## (101) surface of α-cristobalite SiO2 with 4.9 Q³ silanols per nm², reaction O-H* + Si2Cl6 → O-SiCl3* + SiHCl3 (first ligand exchange; SiCl3 = trichlorosilyl), 1.63 nm² cell
HSE06-D3(BJ)//r²SCAN+rVV10 results
computed thin-slab band gap including surface states before the reaction: 7.75 eV
top of the slab's occupied states referenced to vacuum before the step: -9.19 eV
vacuum-aligned lowest empty level of the slab before the surface reaction: -1.44 eV
computed band gap of the thin slab at the transition state (surface states included): 4.45 eV
computed post-reaction bandgap of the thin slab with surface states included and any volatile product desorbed: 7.53 eV
energy of the slab's highest occupied state with respect to vacuum after reaction and desorption of any gaseous byproduct: -8.91 eV

## lanthanum–yttrium co-doped tetragonal ZrO2 (P42/nmc), on 3.12% and 3.12% of cation sites respectively, with 1.56% of O sites vacant as compensation, stress-free, one quasi-random Zr30LaYO63 cell
r²SCAN+rVV10 results
remark: not checked against measurements
Hill average of the bulk modulus, KH: 186 GPa
polycrystalline shear modulus in the Hill approximation: 70 GPa

## H interstitial near the amorphous Al2O3/amorphous InGaZnO4 interface, 0.1 Å into the amorphous Al2O3 from interface 2, bonded to 1 O at charge +1, bonded to 1 Ga at charge -1
HISS results
remark: one site in one model; shallow levels aren't counted; its depth differs with its charge
only stable charge state within the gap of amorphous InGaZnO4: 1 e

## neopentane adsorbed on bare Cu(111), coverage 1.14 per nm², intact
r²SCAN+rVV10 results
shortest bond from adsorbate H to surface Cu: 2.30 Å

## gas-phase reaction [AgCl]2 → 2 AgCl
a collision-limit estimate on PBE0-D3(BJ) results
remark: not checked against measurements
log₁₀ of the upper-bound high-pressure-limit rate coefficient in s⁻¹ at 200 °C: -2.5
log₁₀ of the upper-bound high-pressure-limit rate coefficient in s⁻¹ at 300 °C: 0.8
log₁₀ of the upper-bound high-pressure-limit rate coefficient in s⁻¹ at 400 °C: 3.2

## vapor-phase ligand metathesis of MoCl5 with SiH2I2 giving MoCl4I and SiH2ClI
ωB97M-V//ωB97X-D3(BJ) results
remark: not checked against measurements
298 K reaction enthalpy: -23.1 kJ/mol
reaction Gibbs free energy (T = 100 °C, p = 1 bar): -25.1 kJ/mol
reaction Gibbs free energy (T = 200 °C, p = 1 bar): -25.6 kJ/mol
reaction Gibbs free energy (T = 300 °C, p = 1 bar): -26.0 kJ/mol
reaction Gibbs free energy (T = 400 °C, p = 1 bar): -26.3 kJ/mol

## isolated neutral Be–Sc diatomic system, lowest electronic state found, relative to the separate atoms
scalar-relativistic PBE0 results
remark: not checked against measurements
E_int at R = 0.3 Å: 864.5 eV
E_int at R = 0.35 Å: 597.6 eV
E_int at R = 0.4 Å: 427.7 eV
E_int at R = 0.45 Å: 316.8 eV
E_int at R = 0.5 Å: 242.2 eV
E_int at R = 0.6 Å: 150.7 eV

## gaseous Ir(O2CH)2, name: bis(formato)iridium
ωB97X-D3(BJ) results
center–ligand internuclear distance R(Ir–O): 2.057 Å
θ_min(O–Ir–O): 63 degrees
maximum O-Ir-O angle: 180 degrees

## bare W(110), reaction [CH2O]* + HfCp2Me2 → Me* + [CH2O]Hf(C5H5)2Me* (HfCp2Me2 = bis(cyclopentadienyl)dimethylhafnium) at a full inhibitor layer of trimethoxy(propyl)silane (bound by Si(nPr)(OMe)3 → SiC5H13O2* + CH2O* + ½ H2; 2.0 per nm²), 1.48 nm² cell, gas at 10 Pa
transition-state theory on optB88-vdW//r²SCAN+rVV10 results
remark: not checked against measurements; an unconfirmed saddle; with estimated vibrations
log10 k_fwd (k_fwd in s⁻¹, adsorbed reactant) at 250 °C: -4.3

## the gas-phase dissociative electron attachment e⁻ + ClF → Cl⁻ + F
B2GP-PLYP-D3(BJ)//ωB97X-D3(BJ) results
remark: not checked against measurements
thermochemical threshold at 0 K: -1.08 eV

## product complex (PC) for the ligand exchange TaBr5(g) + Al(CH3)2Cl(g) → TaBr4Cl(g) + Al(CH3)2Br(g), singlet
ωB97X-D3(BJ) results
entropy change from the isolated reactants at 298 K and 1 bar: -180.0 J/(mol K)
Br–Al distance for the extra bond between the two reactants: 2.45 Å
Mayer bond order of the additional Br–Al bond between the two reactants: 0.58
Hirshfeld fragment charge (first reactant): 0.10 e

## FeSi-type cobalt monosilicide, averaged over orientations, single crystal with fully diffuse surfaces
RPBE + a Boltzmann size-effect model results
remark: not checked against measurements; its bulk resistivity comes from a calculation that missed its lab check; leaves out conduction by topological surface states
resistivity at 295 K for a film thickness of 5 nm: 192 μΩ cm
resistivity at 295 K for a film thickness of 10 nm: 140 μΩ cm
resistivity at 295 K for a film thickness of 20 nm: 108 μΩ cm
resistivity at 295 K for a film thickness of 50 nm: 85.7 μΩ cm

## Al2O3/Ge(001) interface, O atom (bonded to 3 Al at 1.76 to 2.04 Å; 1.5 Å into the amorphous Al2O3 from the interface) in a stack
PBEsol ΔSCF on HSE06 geometries results
remark: atoms' shifts narrowly missed their lab check; one small model of the interface
O 1s core-electron binding energy shift (ΔCEBE), with the a-Al2O3 interior average set to zero: -0.92 eV
initial-state component of the oxygen 1s chemical shift from the mean peak position inside the amorphous Al2O3: -0.51 eV
final-state part of the O 1s CLS (vs. a-Al2O3 interior mean): -0.41 eV

## the gas-phase dissociative electron attachment e⁻ + AlMe(nPr) → AlMe + nPr⁻
PBE0-D3(BJ)//ωB97X-D3(BJ) results
remark: not checked against measurements
thermochemical threshold at 0 K: 1.92 eV

## wurtzite Al0.67Sc0.33N(0001) film sandwiched between Ti-terminated TiC(111) electrodes under short-circuit conditions, 8 cation planes thick, ordered alloy with zigzag chains of the rarer cation, rock-salt TiC strained to fit the film, abrupt single-domain model
PBEsol in Quantum ESPRESSO on r²SCAN+rVV10 geometries results
remark: not checked against measurements; the electrode is strained by up to 7.1%; a band edge is near the Fermi level in r2SCAN+rVV10, so carriers may spill into the film
normal component of the electric field within the film (negative if directed against the polarisation): -2.1 MV/cm

## beta-silicon nitride, (O_N + C_Si) complex, charge -1, on the N site with 3 Si at 1.73 to 1.74 Å
r2SCAN results
Bader charge on a single Si atom at 3.3 Å from the defect centre: 3.07 e
Bader charge on a single Si atom at 3.5 Å from the defect centre: 3.07 e
Bader charge on a single N atom at 3.5 Å from the defect centre: -2.31 e
Bader charge on a single N atom at 3.9 Å from the defect centre: -2.32 e
N Bader charge averaged over 3 atoms located 4.0 Å from the center of the defect: -2.32 e
Bader charge on a single N atom at 4.8 Å from the defect centre: -2.29 e